Simulation summary

At the r2SCAN-D4//ωB97X-D3(BJ) level, the gas-phase DEA channel SiCl2(NH3) + e⁻ → SiCl(NH3)⁻ (as loosely bound fragments) + Cl (remark: not checked against measurements) shows a thermochemical threshold energy at 0 K of 3.73 eV.
According to B2GP-PLYP-D3(BJ)//ωB97X-D3(BJ), the gas-phase dissociative electron attachment e⁻ + InH(NMe2) → InH⁻ + NMe2 (remark: not checked against measurements) has a thermochemical threshold energy at 0 K of 0.87 eV.
At the r2SCAN-D4//ωB97X-D3(BJ) level, the gas-phase dissociative electron attachment e⁻ + NiCl2(py) → NiCl(py)⁻ + Cl (py: pyridine) (remark: not checked against measurements) shows a thermochemical threshold energy at 0 K of 2.18 eV.
According to PBE0-D3(BJ)//ωB97X-D3(BJ), the gas-phase dissociative electron attachment e⁻ + MoEt → Mo⁻ + C2H5 (remark: not checked against measurements) has a thermochemical threshold energy at 0 K of 1.47 eV.
At the PBE0-D3(BJ)//ωB97X-D3(BJ) level, the gas-phase dissociative ionization e⁻ + Al(MeCp)Me2 → AlMe2 + MeCp⁺ + 2 e⁻ (remark: not checked against measurements; a ground state's spin is unsure) shows a thermochemical threshold energy at 0 K of 11.15 eV.
According to PBE0-D3(BJ)//ωB97X-D3(BJ), the gas-phase dissociative ionization e⁻ + TiCp(OH) → Ti(OH) + Cp⁺ + 2 e⁻ (remark: not checked against measurements; a ground state's spin is unsure) has a thermochemical threshold energy at 0 K of 12.69 eV.
According to r2SCAN-D4//ωB97X-D3(BJ), the reaction SnH3(OH)(g) + e⁻ → SnH3⁺(g) + OH⁻(g) + e⁻ (remark: not checked against measurements) has a thermochemical threshold energy at 0 K of 9.83 eV.
According to r2SCAN-D4//ωB97X-D3(BJ), the gas-phase dissociative ionization e⁻ + TiCp(NMe2) → TiCp + NMe2⁺ + 2 e⁻ (remark: not checked against measurements; a ground state's spin is unsure; the ion is taken intact, though it has a lower isomer) has a thermochemical threshold energy at 0 K of 12.21 eV.